First-principles data

ZnGaInO4 [P2/m], indium vacancy defect complexed with an oxygen vacancy defect, ordered-cation model, ground-state structure for each q | DFT-HSE06 (remark: not checked against measurements) | ΔV_rel (q = -1, E_F = E_V) 3.0 Å³ | relaxation volume for q = -1, E_F at the CBM -0.7 Å³ | linear strain dependence of the formation energy under in-plane biaxial tension on (001), defect charge -1, Fermi level pinned at the valence band edge 19 meV/% | formation energy change per unit tensile strain under [100] uniaxial stress, q = -1, E_F at the valence band maximum 42 meV/%
the reaction Ru(C6H6)(chd)* → Ru(cyclo[CCHCHCHCHCH])(chd)* + H* on Ru(0001) precovered with 7.5 NH per nm², 1.59 nm² cell, chd: 1,3-cyclohexadiene | rev-vdW-DF2 (remark: this method missed its lab check on clean surfaces' barriers; it binds differently on the clean surface) | E_TS(covered) − E_TS(clean), both relative to the gas phase 1.17 eV
(111) surface of iridium with 25% of its fcc hollows occupied by oxygen in a 2×2 superstructure, surface Ir atom (bonded to 9 Ir, and to O of the adsorbate; 1.2 Å below the adsorbate-free surface's top heavy atom) beside intact adsorbed OH, coverage 0.98 × 10¹⁴ cm⁻² | r2SCAN ΔSCF on r2SCAN+rVV10 geometries | binding energy of the Ir 4f7/2 photoemission line (zero at the Fermi level, calibrated using one measured line) 60.78 eV | binding energy offset of the iridium 4f7/2 photoemission peak from the substrate's own peak -0.02 eV | Ir 4f7/2 CLS in the initial-state approximation, relative to the substrate peak -0.05 eV | final-state term of ΔE_B(Ir 4f7/2) relative to the substrate peak 0.03 eV
Ru2Si [Pnma], exchange of a host Ru atom with a neighboring Ru vacancy, migration path of length 2.76 Å and fractional vector [-0.18, -0.5, -0.22], initial site Ru 4c with closest neighbor Si at 2.45 Å, final site Ru 4c with closest neighbor Si at 2.44 Å | RPBE + a wind-force scattering model (remark: the same calculation in r2SCAN missed its lab check; its sign is often wrong in transition metals) | K (= Z*_w·ρ, j ∥ jump direction, negative along the electron flow) 41 μΩ·cm
cyclo[CH(O)CHCH2CHCHCH]* + O* → cyclo[CCH(O)CHCHCHCH2]* + OH* on Rh(211) | r2SCAN+rVV10//rev-vdW-DF2 (remark: the same calculation in rev-vdW-DF2 missed its lab check; the slab's lower magnetic state isn't used) | E_act vs. separately adsorbed reactants 1.11 eV
2-atom Ti nanocluster on adsorbate-free beta-Mo2N(001), most stable cluster geometry obtained, surface reaction not included | RPBE (remark: the same calculation in r2SCAN+rVV10 missed its lab check; rests on an intact structure that is metastable against reacting with the surface) | energy gain per atom on clustering of isolated adatoms (positive if clustering is favorable) 0.27 eV | detachment energy of one atom to an isolated adatom 0.54 eV | energy per atom above the bulk-metal reference 0.70 eV | per-atom atomisation energy of the adsorbed cluster into gas-phase atoms, leaving the clean slab 4.11 eV
oxygen vacancy in amorphous In–Zn–O (In:Zn = 2:1) | HSE06 (relaxed in HSE06) (remark: a learned potential made the glass; not checked against measurements) | σ over sites of the lowest single-hop barrier for vacancy migration, charge +2 0.26 eV
amorphous indium gallium zinc oxide with an atomic ratio of In:Ga:Zn = 1:2:1, metal atom (of those within 4 Å) whose 1s level changes most at interstitial H (charge +1) | HSE06 on r2SCAN geometries (remark: such values missed their lab check; a learned potential made the glass; some sites include a lasting rearrangement of the glass) | mean absolute ⁶⁷Zn quadrupolar coupling constant C_Q over 5 sites where that atom is Zn 24.8 MHz | smallest magnitude of C_Q = e²qQ/h for ⁶⁷Zn among 5 sites where the species is Zn 19.1 MHz | greatest magnitude of C_Q = e²qQ/h for ⁶⁷Zn among 5 sites where the species is Zn 31.8 MHz | SD (1σ) of abs(C_Q) for ⁶⁷Zn over 5 Zn sites 5.7 MHz | magnitude of the ⁷¹Ga quadrupole coupling constant C_Q, averaged over 5 sites where the metal is Ga 19.7 MHz | lowest gallium-71 quadrupolar coupling magnitude C_Q across 5 sites where the atom is gallium 12.2 MHz
4H-SiC, carbon-site chlorine complexed with an interstitial hydrogen atom, 4H polytype, charge 0, on the C site with 4 Si at 1.88 to 1.90 Å, atom: C with 4 Si at 1.83 to 1.91 Å, 3.1 Å from the defect | DFT-r2SCAN | ground-state q_Bader(C) -2.74 e | Bader charge difference Δq of C (defective minus pristine crystal) -0.01 e
Na–P pair (neutral atoms, isolated), lowest-energy electronic solution found, interaction potential in units of the bare nucleus–nucleus Coulomb energy | scalar-relativistic r2SCAN (remark: not checked against measurements) | screening function χ at an internuclear separation of 1.4 Å 0.00604 | screening function χ at an internuclear separation of 1.5 Å 0.00480 | screening function χ at an internuclear separation of 1.6 Å 0.00370 | screening function χ at an internuclear separation of 1.8 Å 0.00171 | screening function χ at an internuclear separation of 2 Å 0.000416 | screening function χ at an internuclear separation of 2.2 Å -0.000614
an O vacancy with added 2 H near the interface of amorphous SiO2 on amorphous InGaZnO4, 3.3 Å into the amorphous InGaZnO4 from interface 1 | DFT-HSE06 (remark: one site in one model; shallow levels aren't counted; the passivant doesn't stay bonded at the defect; includes a wider rearrangement of the stack) | charge state stable throughout the band gap of amorphous InGaZnO4 4 e
gas-phase dissociative electron attachment e⁻ + C5Me5H → C5Me5 + H⁻, parent molecule: pentamethylcyclopentadiene | ωB97M-V//ωB97X-D3(BJ) (remark: not checked against measurements) | thermochemical threshold E_th(0 K) 2.52 eV
H–Al pair (neutral atoms, isolated), pair energy minus the sum of the isolated-atom energies, lowest state found | scalar-relativistic PBE0 (remark: not checked against measurements) | potential energy of interaction with the atoms 0.6 Å apart 33.15 eV | potential energy of interaction with the atoms 0.7 Å apart 20.87 eV | potential energy of interaction with the atoms 0.8 Å apart 12.53 eV | potential energy of interaction with the atoms 0.9 Å apart 6.906 eV | potential energy of interaction with the atoms 1 Å apart 3.157 eV | potential energy of interaction with the atoms 1.1 Å apart 0.691 eV
near-interface Ga dangling bond backed by three N, Al2O3 on Al0.25Ga0.75N(0001), 0.9 Å into the Al0.25Ga0.75N from interface 1, the Ga face, (0001), of Al0.25Ga0.75N against Al2O3, total charge 0, reaction: Ga-H + HF → Ga-F + H2 | DFT-r2SCAN (remark: one path at one site in one model; an end point may not be fully relaxed; the products have a lower arrangement; not checked against measurements) | backward barrier 0.84 eV | total-energy change from initial to final state -0.59 eV
decomposition of chemisorbed or physisorbed SiHCH2CHCH2 to surface-bound SiCH2CHCH2 and H on Ni/Si-terminated NiSi(111) | harmonic transition-state theory on rev-vdW-DF2 (remark: this method missed its lab check on barriers; the surface itself rearranges; the saddle is mainly another motion than the bond's breaking) | 200 °C forward rate constant, log10(k/s⁻¹) 5.6 | 300 °C forward rate constant, log10(k/s⁻¹) 6.9 | 400 °C forward rate constant, log10(k/s⁻¹) 7.8
MoO2 adsorbate on a tetragonal MoSi2(112) slab with Si termination and a pre-existing O adlayer of 12.1 atoms nm⁻², slab area 1.24 × 10⁻¹⁴ cm² per cell | rev-vdW-DF2 (remark: this method missed its lab check on clean surfaces; the surface itself rearranges; the layer rearranges into a higher form than its reference, and a lower one may exist; the layer has a lower arrangement that the search missed; may include a further rebuilding of the surface) | adsorption energy, with more negative values meaning stronger binding -4.42 eV | adsorption energy penalty vs. the clean surface (positive = weaker binding) 1.65 eV
splitting of W(CO)3* into W(CO)2* and CO* on the tetragonal WSi2(112) surface with silicon as the outermost layer | RPBE//rev-vdW-DF2 (remark: this method puts whole depositions too far uphill) | ΔE of reaction with adsorbates at infinite separation 0.47 eV
the coincidence interface of Si-terminated CoSi2(111) with Ru(0001), matched at 7:13 surface cells, rotated by 5.2°, Ru strained by 2% and 2% | DFT-r2SCAN (remark: not checked against measurements; an idealized interface) | work of separation for cleavage within the CoSi2, with its interfacial layer left attached 3.13 J/m2
L12 ScAl3, aluminum-site zirconium | DFT-r2SCAN (remark: not checked against measurements) | lowest principal value of the force dipole tensor (positive when it dilates the crystal) 7.0 eV | second-largest principal component of the elastic dipole tensor (positive if the defect expands the lattice) 7.0 eV | largest principal value of the elastic dipole tensor (positive for lattice expansion) 10.0 eV
vacancy-compensated Mg-doped Pca2₁ HfO2, Mg on 3.12% of cation sites and vacancies on 1.56% of O sites, Hf31MgO63 SQS (one configuration), (111) film strained biaxially by +1%, collective polarization reversal, anions crossing the cation planes, Pbcm-mediated | DFT (LDA) (remark: the same calculation in r2SCAN+rVV10 missed its lab check; real films switch at far lower fields) | intrinsic coercive field from the maximum slope of the switching path, forward 20.5 MV/cm | intrinsic coercive field from the maximum slope of the switching path, backward 18.8 MV/cm
gas-phase ion-pair formation e⁻ + InH2Et → InHEt⁺ + H⁻ + e⁻ | r2SCAN-D4//ωB97X-D3(BJ) (remark: not checked against measurements) | thermochemical threshold E_th(0 K) 8.42 eV
1T-HfS2-monolayer-supported Mo6 cluster, most stable cluster geometry obtained, surface reaction not included | rev-vdW-DF2 (remark: the same calculation in r2SCAN+rVV10 missed its lab check; rests on an intact structure that is metastable against reacting with the surface) | energy gain per atom on clustering of isolated adatoms (positive if clustering is favorable) 0.49 eV | detachment energy of one atom to an isolated adatom 0.94 eV | energy per atom above the bulk-metal reference 2.18 eV | per-atom atomisation energy of the adsorbed cluster into gas-phase atoms, leaving the clean slab 4.58 eV | E_frag (4 + 2 atoms, fragments adsorbed) 1.84 eV | E_frag (3 + 3 atoms, fragments adsorbed) 2.63 eV
monoclinic HfO2 [P21/c], N on O's site, charge +2, spin 1/2, on the O site with 3 Hf at a mean 2.08 Å, about C1 symmetry, nucleus: O with 1 N at 1.39 Å and 3 Hf at 2.26 to 2.28 Å, 1.39 Å from the atom with the most spin | PBEsol on HSE06 geometries | ¹⁷O A_iso -6.61 MHz | ¹⁷O axial hyperfine parameter b with A∥ = a + 2b -22.4 MHz | ¹⁷O C_Q -10.8 MHz | net spin within the atom's Voronoi cell 0.129 electrons
gas-phase reaction Zn(C2H5)(dmap) → ZnH(C2H5) + CH3N(CH3)CH2C(CH3)O, dmap: 1-dimethylamino-2-propoxide | optB88-vdW//PBE0-D3(BJ) (remark: the same calculation in ωB97M-V missed its lab check on main-group barriers; the saddle lies below the separated products) | enthalpy barrier at 298 K for one step 127.5 kJ/mol